DFT results

When the Σ3 (11-1)/(-1-15)[1-10] asymmetric tilt grain boundary in fcc Au is calculated with GGA-PBEsol (remark: the same calculation in r2SCAN missed its lab check; a lower structure may exist), the grain boundary energy per unit area is 0.415 J/m^2.
When the reaction O-WCl4* + SiH4 → O-WHCl3* + SiH3Cl (ligand swap with a co-reactant; following O-H* + WCl5 → O-WCl4* + HCl; the grafted W is bonded to one O and one OH of the surface) on α-cristobalite SiO2(101) with 4.9 single silanols per nm² (1.63 nm² cell) is calculated with r2SCAN+rVV10, the Bader charge on the reacting W atom in the transition state is 2.36 e, the Bader charge on the reacting Cl atom in the transition state is -0.63 e, the Bader charge on the reacting Si atom in the transition state is 2.78 e and the Bader charge on the reacting H atom in the transition state is -0.55 e.
We ran DD-PBE0 on amorphous indium gallium oxide (2:1 In:Ga) with one O replaced by N (O site coordinated by two Ga (1.85, 2.23 Å) and two In (2.17, 2.18 Å) in the pristine host) (remark: a learned potential made the glass; not checked against measurements, and a related check on crystals missed; one site in one model) and found that its trap depth E_c − E_t (+/-) is 0.96 eV and its trap level E_t − E_v (+/-) is 2.14 eV.
When the tetragonal P42/nmc phase of ZrO2 with 12.5% Ge on cation sites, the dopants filling neighbouring cation planes one after another, planes normal to the polar phase's c axis (fully relaxed Zr28Ge4O64 supercell) is calculated with r2SCAN+rVV10 (remark: this method missed its lab check), the orientationally averaged static dielectric constant, clamped cell is 34.2, the lowest principal static dielectric constant at constant strain is 19.0, the intermediate principal static dielectric constant at constant strain is 40.6 and the largest principal static dielectric constant at fixed strain is 43.0.
We ran r2SCAN+rVV10 on one Mo atom on free-standing monolayer 1H-MoSe2 with a vacancy of one Mo and three of its Se neighbours (cut from the upper face) (where it lands from above, in a periodic sheet of 77 atoms) and found that its highest occupied level relative to vacuum on the atom side is -5.38 eV and its E_LUMO − E_vac (atom side) is -4.76 eV.
When a P atom occupying a Si lattice site (P_Si) in beta-silicon nitride (total magnetization (μB): 0 for q = -1, 1 for q = -2) is calculated with HISS (remark: it has rearranged away from the named sites; one charge is never the lowest (negative U)), the mass-weighted displacement ΔQ between charge states -1 and -2 is 3.00 amu^½ Å and the maximum ionic displacement between the -1 and -2 charge states is 0.44 Å.
When gaseous TaCl2(OH) (name: dichloro(hydroxo)tantalum) is calculated with ωB97M-V//ωB97X-D3(BJ), the Ta 5d character of the added electron's orbital in the geometry-optimised anion is 80 %, the Cl 3p character of the added electron's orbital in the geometry-optimised anion is 9 %, the Ta 6s character of the added electron's orbital in the geometry-optimised anion is 6 %, the added-electron orbital character not attributable to occupied free-atom shells (geometry-optimized anion) is 5 % and the excess-electron orbital RMS radius (optimised anion) is 1.6 Å.
We ran DD-PBE0 on H at an interstitial site in amorphous InGaZnO4 formed by cooling at 3 K/ps (168-atom model no. 3, E_F = E_CBM, chemical potential from ½H2) (remark: a learned potential made the glass; not checked against measurements) and found that its formation energy of the energetically most favourable site, charge +1 is -0.44 eV, its formation energy at the most stable site in charge state -1 (hydride only at charge -1) is 0.53 eV and its minimum formation energy across sites in the -1 charge state (O–H configuration with two electrons trapped nearby) is -0.17 eV.
We ran ωB97M-V//r2SCAN+rVV10 with a CCSD(T) cluster correction on the reaction H2O(g) → OH* + H* (dissociative adsorption; OH goes to the Si atom and H to the Ge atom) at the two atoms of one dimer (bare Si and bare Ge) on Si(001)-(2×1) with all other surface sites capped by H (2.36 nm² slab cell) (remark: not checked against measurements) and found that its adsorption energy before reaction, E(adsorbed) − E(separated) is -0.76 eV and its reaction energy relative to the separated reactants is -2.43 eV.
We ran r²SCAN on N on P's site next to O on P's site in zinc-blende InP in F-43m (charge 0, Cs symmetry, local vibrational mode: the highest of 6) and found that its proportion of the vibrational mode's kinetic energy localised on the nitrogen of the defect is 0.94 and its angle of the mode eigenvector to a ⟨111⟩ axis at the defect's nitrogen atom is 24 deg.
We ran harmonic transition-state theory on RPBE//rev-vdW-DF2 on the elementary step CH3N(CH2)CCHN(CH2)CH2* → CH3N(CH)CCHN(CH2)CH2* + H* on the Ni-terminated (100) surface of δ-Ni2Si (axes b < a < c) and found that its log10 of the forward rate coefficient in s⁻¹ at 200 °C is 7.9, its log10 of the forward rate coefficient in s⁻¹ at 300 °C is 8.8, its log10 of the forward rate coefficient in s⁻¹ at 400 °C is 9.4 and its log10 of the backward rate constant in site⁻¹ s⁻¹ at 300 °C and unit coverages is 8.9.
We ran B3LYP-D4/C-PCM with 12 explicit outer waters on the aqueous [Ga(C2H4N4)(H2O)5]³⁺ ion (octahedral, singlet, ligand bound by 1 ring N, protonated at ring N; ligand, in any protonation state: 3-amino-1,2,4-triazole) and found that its average distance between Ga and the coordinating ring N of the ligand is 2.035 Å, its mean gallium–oxygen distance for inner-sphere water ligands is 2.009 Å, its number of hydrogen bonds accepted from the solute by outer-shell water molecules is 11 and its number of HOH···solute hydrogen bonds from the outer waters is 1.
When a Fe atom occupying a Hf lattice site (Fe_Hf) in monoclinic hafnium oxide in P21/c, #14 (Q = -2, S = 2, ~C1) is calculated with r2SCAN on HSE06 geometries, the net spin magnetization summed over all Fe sites is 3.69 electrons, the net spin magnetization summed over all Hf sites is 0.02 electrons and the net spin magnetization summed over all O sites is 0.29 electrons.
When an Ag atom occupying a Ga lattice site (Ag_Ga) in gallium nitride (total magnetization (μB): 3 for q = +1, 2 for q = 0) is calculated with r²SCAN, the mass-weighted displacement ΔQ between charge states +1 and 0 is 1.40 amu^½ Å and the maximum ionic displacement between the +1 and 0 charge states is 0.08 Å.
We ran HISS on Mo at a substitutional site (Mo_Si) in silicon (total magnetization (μB): 2 for q = 0, 1 for q = -1) (remark: one charge would lose its carrier to a band; such values missed their lab check) and found that its luminescence band width at 0 K for capture of a hole by the defect with charge -1 is 0.12 eV.
When a B atom occupying an Al lattice site (B_Al) in zinc-blende aluminum phosphide in F-43m, #216 (charge q = 0, n_def = 1×10²⁰ cm⁻³) is calculated with PBEsol (partly with r2SCAN force constants) + T-matrix and Boltzmann transport (remark: the same calculation in r2SCAN missed its lab check), the reduction in lattice thermal conductivity at 300 K is 29 % and the additional thermal resistivity at 300 K is 5.0 m K/kW.
We ran HSE on In-doped wurtzite Al0.83Sc0.17N with In on 2.08% of cation sites (stress-free, Al39Sc8InN48 SQS supercell, one configuration) (remark: the same calculation in r2SCAN+rVV10 missed its lab check) and found that its optical dielectric constant normal to the c-axis is 4.49 and its high-frequency dielectric constant parallel to the c axis is 4.68.
When the process HI(g) + e⁻ → I(g) + H⁺(g) + 2e⁻ is calculated with ωB97M-V//ωB97X-D3(BJ) (remark: not checked against measurements), the 0 K thermochemical threshold energy is 16.38 eV.
We ran B2GP-PLYP-D3(BJ)//ωB97X-D3(BJ) on gaseous HfF4(OMe2) (name: (dimethyl ether)tetrafluorohafnium) (remark: not checked against measurements) and found that its vertical IE is 11.88 eV and its adiabatic ionisation potential (AIP) for forming the cation as weakly bound fragments is 10.53 eV.
We ran DD-r2SCAN on a W atom occupying a Ga lattice site (W_Ga) in beta-gallium oxide (ground-state structure at each charge state q) (remark: not checked against measurements) and found that its lowest eigenvalue of the elastic dipole tensor in charge state +3, with the Fermi level at the VBM (positive for lattice expansion) is 4.1 eV, its intermediate principal value of the elastic dipole tensor (positive = expansive) for charge state +3, Fermi level at the VBM is 10.0 eV and its largest principal elastic dipole component, q = +3, Fermi level referenced to and set at the VBM (positive sign for lattice dilation) is 13.0 eV.
When the reaction MoH2Cp2(g) + 20 N2O(g) → Mo(s) + 10 CO2(g) + 6 H2(g) + 20 N2(g) is calculated with optB88-vdW//rev-vdW-DF2 (remark: this method missed its lab check, putting depositions too far uphill), the electronic energy change of the reaction, ΔE is -48.01 eV, the Gibbs reaction energy at 200 °C, all gases at 1 bar each is -59.83 eV, the Gibbs reaction energy at 300 °C, all gases at 1 bar each is -61.94 eV and the Gibbs reaction energy at 400 °C, all gases at 1 bar each is -64.09 eV.
We ran r²SCAN on an In atom (bonded to 5 O; 3.85 Å from the defect) at an O vacancy holding one H (charge +1; as H on metal; the missing O was bonded to 1 In, 1 Ga and 1 Zn; nearest metals Ga at 1.8 Å, Zn at 2.0 Å, In at 2.5 Å, Zn at 3.3 Å and In at 3.8 Å) in a-InGaZnO (In:Ga:Zn = 5:1:6) (remark: not checked against measurements; a learned potential made the glass; without the cell's charged background, about 0.2 eV higher per unit of positive charge; with the core hole its sign may differ) and found that its initial-state In 1s binding energy relative to the average for indium in the defect-free film is 0.27 eV and its initial-state contribution to the In 1s binding energy shift, referenced to the same atom with no defect present is 0.01 eV.
When a threefold-coordinated Ge atom with one dangling bond and three Ge neighbours, near the interface between GeO2 and Ge(001) (1.5 Å into the Ge from interface 2, total charge +1, reaction: Ge-H + H on an anion → bare Ge + H2) is calculated with HSE (remark: one path at one site in one model; the end is hardly a minimum; not checked against measurements), the final-state energy minus the summed energies of the lone neutral dangling bond, gas-phase H2 and a hole at the Ge valence band edge is 0.56 eV.
We ran CCSD(T)//PBE0-D3(BJ) on the gas-phase reaction CH3NH2 → CH2NH + H2 (remark: not checked against measurements) and found that its reaction enthalpy at 298 K is 109.0 kJ mol⁻¹.
When an O atom (bonded to 2 In and 1 Zn at 2.06 to 2.08 Å) in a-InGaZnO (In:Ga:Zn = 3:2:1) (defect-free quenched configuration #1) is calculated with HSE06 on r2SCAN geometries (remark: such values missed their lab check; a learned potential made the glass), the ¹⁷O NMR quadrupolar coupling parameter C_Q is 4.84 MHz.
We ran rev-vdW-DF2 on CH2OH(ads) → CHOH(ads) + H(ads) on Si-terminated Mo5Si3(110) (remark: this method missed its lab check; the barrier may be too low, as DFT didn't follow the whole path) and found that its activation barrier relative to the adsorbed reactant is 0.66 eV.
We ran transition-state theory on ωB97M-V//r2SCAN+rVV10 on the reaction O-[C3H9Si]* + MoCp2H2 → O-MoH(C5H5)2* + [C3H9Si]H (MoCp2H2 = bis(cyclopentadienyl)dihydridomolybdenum) at a full inhibitor layer of (dimethylamino)trimethylsilane (bound by SiMe3(NMe2) + H* → SiC3H9* + C2H7N; 2.7 per nm²), less one molecule per cell, on amorphous Al2O3 with 7.2 OH per nm² (1.11 nm² cell, gas at 10 Pa) (remark: not checked against measurements; from a constrained structure, not a true saddle; one patch of a glass that a learned potential made; the slab has a lower form; with estimated vibrations) and found that its lg(r_net / s⁻¹) per site, competing pathways excluded, T = 150 °C is -32.3, its lg(r_net / s⁻¹) per site, competing pathways excluded, T = 250 °C is -26.3 and its lg(r_net / s⁻¹) per site, competing pathways excluded, T = 350 °C is -22.2.
When the first intermediate in the aqueous cleavage of the Si-Si bond of SiF-Si across the dimer of a nine-atom cage cut from Si(100) and capped with H (a cluster model of silicon) by HF2⁻ (3 further explicit waters, etchant at 1 mol/L, associative path; at this point: adduct) is calculated with ωB97M-V/SMD//B3LYP-D4, the Wiberg bond index of the Si–Si bond to the leaving group is 0.90, the charge of the central Si in Knizia's intrinsic atomic orbital scheme is 0.80 e and the partial charge on the leaving silicon from intrinsic atomic orbital analysis is -0.02 e.
We ran PBE0-D3(BJ)//ωB97X-D3(BJ) on the gas-phase dissociative electron attachment e⁻ + HfCl3(acac) → HfCl3⁻ + acac (acac: acetylacetonato) (remark: not checked against measurements) and found that its 0 K thermochemical threshold energy is 4.27 eV.
We ran LDA on CuInP2S6-type monolayer CuInP2S6 (P_up state at a biaxial strain of -4%, relaxed from a polar geometry) (remark: not checked against measurements) and found that its lattice parameter is 5.746 Å, its vertical distance between the topmost and bottommost atoms is 3.41 Å, its 2D electric polarization along the upward surface normal is 3.590 pC/m, its electrostatic potential step ΔV (upper minus lower vacuum) is 0.406 V and its mean in-plane 2D stress (positive if tensile) is -5.36 N/m.
We ran a collision-limit estimate on PBE0-D3(BJ) on the gas-phase reaction Hf(NMe2)(OiPr)3 → Hf(OiPr)3 + NMe2 (remark: not checked against measurements) and found that its upper bound on log10(k∞/s⁻¹) at 200 °C is -19.5, its upper bound on log10(k∞/s⁻¹) at 300 °C is -12.5 and its upper bound on log10(k∞/s⁻¹) at 400 °C is -7.6.
We ran RPBE on InPd3 in Pm-3m, #221 (remark: not checked against measurements) and found that its ballistic conductance per unit area across the (001) plane is 0.707 ×10¹⁵ S/m², its ballistic conductance per unit area across the (110) plane is 0.728 ×10¹⁵ S/m², its ballistic conductance per unit area across the (111) plane is 0.730 ×10¹⁵ S/m² and its mean ballistic G/A, averaged over all planes is 0.721 ×10¹⁵ S/m².